According to B3LYP-D4/C-PCM with no outer waters, the water-solvated [VO(C<sub>4</sub>H<sub>4</sub>O<sub>6</sub>)(H<sub>2</sub>O)<sub>3</sub>] complex (distorted octahedral, doublet, ligand bound by 1 alcohol O and 1 carboxyl O, protonated at alcohol O and carboxyl O; ligand, in any protonation state: L-tartrate) has an O-H bond distance (most positive H) of 0.971 Å, a ZPVE of 449.1 kJ/mol and a vanadium coordination number (CN) of 6.
At the B3LYP-D4/C-PCM with no outer waters level, the aqueous [Ca(C<sub>2</sub>HO<sub>4</sub>)(H<sub>2</sub>O)<sub>6</sub>]⁺ ion (dodecahedral, singlet, ligand bound by 2 carboxyl O, protonated at carboxyl O; ligand, in any protonation state: oxalate) shows an O-H bond distance (most positive H) of 0.983 Å, a ZPVE of 469.2 kJ/mol and a calcium coordination number (CN) of 8.
According to B3LYP-D4/C-PCM with no outer waters, aqueous [Si(C9H6NO)(OH)4]⁻ (trigonal bipyramidal, singlet, ligand bound by 1 phenolic O; ligand, in any protonation state: 8-hydroxyquinolinate) has an O-H bond distance (most positive H) of 0.967 Å, a ZPVE of 493.1 kJ/mol and a silicon coordination number (CN) of 5.
At the B3LYP-D4/C-PCM with no outer waters level, aqueous [Hg(C2H4NO2)2(H2O)2] (distorted octahedral, singlet, ligand bound by 2 amine N and 2 carboxyl O; ligand, in any protonation state: glycinate) shows an O-H bond distance (most positive H) of 0.970 Å, a ZPVE of 486.1 kJ/mol and a mercury coordination number (CN) of 6.
At the B3LYP-D4/C-PCM with no outer waters level, Sn(C<sub>2</sub>H<sub>9</sub>N<sub>2</sub>)(OH)(H<sub>2</sub>O)<sub>3</sub>²⁺ (aq) (roughly square pyramidal, singlet, ligand bound by 1 amine N, protonated at amine N; ligand, in any protonation state: ethylenediamine) shows an O-H bond distance (most positive H) of 0.972 Å, a ZPVE of 554.6 kJ/mol and a tin coordination number (CN) of 5.
According to B3LYP-D4/C-PCM with no outer waters, aqueous [La(C2H5O7P2)(H2O)5] (distorted dodecahedral, singlet, ligand bound by 3 phosphoryl O, protonated at alcohol O and phosphoryl O; ligand, in any protonation state: 1-hydroxyethane-1,1-diphosphonate) has an O-H bond distance (most positive H) of 0.971 Å, a ZPVE of 561.3 kJ/mol and a lanthanum coordination number (CN) of 8.
At the B3LYP-D4/C-PCM with no outer waters level, Ba(C<sub>4</sub>H<sub>4</sub>O<sub>6</sub>)(OH)(H<sub>2</sub>O)<sub>5</sub>⁻ (aq) (distorted dodecahedral, singlet, ligand bound by 2 carboxyl O, protonated at alcohol O ×2; ligand, in any protonation state: L-tartrate) shows an O-H bond distance (most positive H) of 0.970 Å, a ZPVE of 576.5 kJ/mol and a barium coordination number (CN) of 8.
According to B3LYP-D4/C-PCM with no outer waters, the aqueous [WOF<sub>2</sub>(OH)<sub>3</sub>]²⁻ ion (octahedral coordination, spin doublet) has an O-H bond distance (most positive H) of 0.970 Å, a ZPVE of 117.2 kJ/mol and a tungsten coordination number (CN) of 6.
According to B3LYP-D4/C-PCM with no outer waters, aqueous [Ge(C2H3NO2)(OH)4]²⁻ (octahedral, singlet, ligand bound by 1 O on N and 1 carbonyl O; ligand, in any protonation state: acetohydroxamate) has an O-H bond distance (most positive H) of 0.967 Å, a ZPVE of 284.3 kJ/mol and a germanium coordination number (CN) of 6.
At the B3LYP-D4/C-PCM with no outer waters level, aqueous [Cu(C6H12NO4)(H2O)2]⁺ (distorted octahedral, doublet, ligand bound by 2 alcohol OH, 1 amine N and 1 carboxyl O, protonated at coordinated alcohol O ×2; ligand, in any protonation state: bicinate) shows an O-H bond distance (most positive H) of 0.972 Å, a ZPVE of 638.0 kJ/mol and a copper coordination number (CN) of 6.
According to B3LYP-D4/C-PCM with no outer waters, aqueous [Ce(NO3)(OH)(H2O)6]²⁺ (distorted capped square antiprismatic, singlet, ligand bound by 2 O; ligand, in any protonation state: nitrate) has an O-H bond distance (most positive H) of 0.972 Å, a ZPVE of 450.2 kJ/mol and a cerium coordination number (CN) of 9.
According to B3LYP-D4/C-PCM with no outer waters, the aqueous [Rh(C<sub>3</sub>H<sub>2</sub>O<sub>4</sub>)(H<sub>2</sub>O)<sub>4</sub>]⁺ ion (octahedral, singlet, ligand bound by 2 carboxyl O; ligand, in any protonation state: malonate) has an O-H bond distance (most positive H) of 0.975 Å, a ZPVE of 418.5 kJ/mol and a rhodium coordination number (CN) of 6.